According to r²SCAN+rVV10, Ge incorporated on the Sb sublattice (site 2 of 2) in ordered Sb₂Se₁.₅Te₁.₅ [No. 12] (25% Ge doping) has a theoretical energy gap between occupied and unoccupied states of 0.000 eV.
At the PBE level, Se incorporated on the P sublattice (site 2 of 3) in ordered NbAs₀.₂₅P₀.₇₅ [No. 9] (1 in every 12 substituted) shows a theoretical energy gap between occupied and unoccupied states of 0.000 eV.
According to LDA, SnSi₂Ge₃ [No. 31] has a theoretical energy gap between occupied and unoccupied states of 0.000 eV.
According to PBE+D3, a neutral P-on-Ga antisite defect (site 1 of 3) in ordered In₀.₅Ga₀.₅P [No. 156] (simulation box of 36 atoms) has a theoretical energy gap between occupied and unoccupied states of 0.000 eV.
At the PBE level, MoSi2-type FeAl₂ shows a theoretical energy gap between occupied and unoccupied states of 0.000 eV.
According to revTPSS, a neutral As-on-Ga antisite defect (site 5 of 5) in InGa₅As₅Sb [No. 156] (simulation box of 36 atoms) has a theoretical energy gap between occupied and unoccupied states of 0.000 eV.
At the rev-vdW-DF2 level, a neutral Se-site vacancy (site 1 of 4) in MoSeTe [No. 156] (simulation box of 36 atoms) shows a theoretical energy gap between occupied and unoccupied states of 0.000 eV.
According to r²SCAN, O substituting for S in ZrSiS [P4/nmm] (1 in 8) has a theoretical energy gap between occupied and unoccupied states of 0.000 eV.
At the PBEsol level, a neutral Si-site vacancy (site 3 of 8) in GeSi₂ [No. 156] (simulation box of 36 atoms) shows a theoretical energy gap between occupied and unoccupied states of 0.000 eV.
According to HSE06, a neutral Al-site vacancy in CuAlSiSe₄ [No. 82] (simulation box of 35 atoms) has a theoretical energy gap between occupied and unoccupied states of 0.134 eV, a net μ_spin per cell of 1 μB and a largest atomic spin magnetic moment of 0.138 μB.
According to HSEsol, Ti substituting for Al in GaAlSb2 [R3m] (1 in 7) has a theoretical energy gap between occupied and unoccupied states of 0.000 eV, a net μ_spin per cell of 1 μB and a largest atomic spin magnetic moment of 0.860 μB.
At the LDA level, a neutral Se-site vacancy (site 4 of 6) in a sheet of BiSb₃Se₆ (simulation box of 20 atoms) shows a theoretical energy gap between occupied and unoccupied states of 0.000 eV.
According to HSEsol, zirconium pentatelluride [No. 63] has a theoretical energy gap between occupied and unoccupied states of 0.029 eV.
At the SCAN level, Sn incorporated on the As sublattice (site 5 of 5) in Ga₃Al₃PAs₅ [No. 156] (20% Sn doping) shows a theoretical energy gap between occupied and unoccupied states of 0.000 eV.
According to LDA, a neutral Hg-on-S antisite defect in ordered HgS₀.₅Se₀.₅ [No. 115] (simulation box of 32 atoms) has a theoretical energy gap between occupied and unoccupied states of 0.000 eV.
At the LDA level, a neutral Sb-site vacancy (site 2 of 2) in ordered GaSb₀.₅As₀.₅ [No. 25] (simulation box of 24 atoms) shows a theoretical energy gap between occupied and unoccupied states of 0.000 eV.
At the PBE level, Lu₂YN₃ [No. 71] (remark: doubtful) shows a theoretical energy gap between occupied and unoccupied states of 0.000 eV.
According to GFN1-xTB (tight binding), Sb incorporated on the Mo sublattice (site 3 of 3) in WMo₃S₇Te [No. 156] (1 in every 9 substituted) has a theoretical energy gap between occupied and unoccupied states of 0.000 eV.
At the vdW-DF-C09 level, a neutral N self-interstitial in ordered Sc₀.₈In₀.₂N [No. 166] (simulation box of 30 atoms) (remark: doubtful: the moment doesn't fit the electron count, so bands are partly filled on this k-mesh) shows a theoretical energy gap between occupied and unoccupied states of 0.000 eV.
At the PBEsol level, Sn substituting for Ga (site 2 of 4) in Ga4Al2As5N [Pm] (1 in 8) shows a theoretical energy gap between occupied and unoccupied states of 0.000 eV.
According to LDA, a neutral Si vacancy in SrSi2 [P4132] (24-atom cell) has a theoretical energy gap between occupied and unoccupied states of 0.000 eV.
According to LDA, a neutral N-site vacancy (next to 4 Al) in GaAlNP [No. 156] (biaxially strained by -1% in the (0001) plane (ordered-cell indices), supercell of 32 atoms) has a theoretical energy gap between occupied and unoccupied states of 0.000 eV.
At the optB88-vdW level, Sb incorporated on the Ge sublattice (site 1 of 12) in Ge₆Si [No. 1] (1 in every 24 substituted) shows a theoretical energy gap between occupied and unoccupied states of 0.000 eV.
At the HSE06@PBE level, Bi₂SbTe₃ [No. 156] shows a theoretical energy gap between occupied and unoccupied states of 0.103 eV.
According to HSE03, a neutral Ge-on-Ti antisite defect (site 1 of 2) in GeTi₂VO₈ [No. 35] (simulation box of 24 atoms) has a theoretical energy gap between occupied and unoccupied states of 2.529 eV, a net μ_spin per cell of 2 μB and a largest atomic spin magnetic moment of 0.986 μB.
According to PBEsol, a neutral Cr-site vacancy in spinel cobalt chromite (simulation box of 28 atoms) has a theoretical energy gap between occupied and unoccupied states of 0.000 eV.
According to PBEsol+D3(BJ), Ge incorporated on the As sublattice in InAlAsSb [No. 25] (25% Ge doping) has a theoretical energy gap between occupied and unoccupied states of 0.000 eV.
According to PBE0, a neutral Se vacancy in Bi2O2Se [I4/mmm] (25-atom cell) has a theoretical energy gap between occupied and unoccupied states of 0.137 eV.
According to PBE, Sb substituting for Zr in ZrSeF2 [P4/mmm] (1 in 8) has a theoretical energy gap between occupied and unoccupied states of 0.000 eV.
According to GFN1-xTB (tight binding), a neutral Ge-on-Si antisite defect (site 4 of 6) in ordered Ge₀.₄Si₀.₆ [No. 44] (simulation box of 30 atoms) has a theoretical energy gap between occupied and unoccupied states of 0.152 eV.
According to PBEsol, Si substituting for P in Zn2PBr [P3m1] (1 in 9) has a theoretical energy gap between occupied and unoccupied states of 0.000 eV.
According to PBEsol, Sn incorporated on the Ga sublattice (site 1 of 3) in In₂Ga₃AsN₄ [No. 1] (1 in every 9 substituted) has a theoretical energy gap between occupied and unoccupied states of 0.000 eV.